First-principles data

gas-phase reaction Hf(CH3)2Cp2 + cyclo[OSiH2OSiH2OSiH2OSiH2] → Hf(OSiH2OSiH2OSiH2OSiH2(cyclo[CHCHCHCHCH]))(CH3)2Cp, second reactant: a molecular model of a siloxane ring of four Si; surface modeled: silica by ωB97X-D3(BJ) -> Hirshfeld charge on the Hf in the product 0.69 e, Hirshfeld charge on the Si at the reaction site in the product 0.41 e